First-principles data

transition-state theory on r2SCAN+rVV10 (no better than guessing on published processes) run on bare W(110) against amorphous Si3N4 having 4.3 NH2 and 4.3 NH sites per nm², initial uptake of MoCl5 after the inhibitor benzaldehyde (100 Pa; a layer with a one-molecule gap in each cell wherever it stays), p_precursor = 10 Pa (remark: this method missed its lab check on sticking probabilities; first steps on ideal surfaces, not a film's selectivity; one patch of a glass that a learned potential made; the slab has a lower form; this approach missed its lab check on selectivity; uptake on Si3N4 may be too high; uptake on W(110) may be too high) finished: log10 of the uptake rate ratio of W(110) to Si3N4 at 250 °C = 0.0, log10 of the uptake rate ratio of W(110) to Si3N4 at 400 °C = 0.1, log10 of the uptake rate ratio of W(110) to Si3N4 at 550 °C = 0.5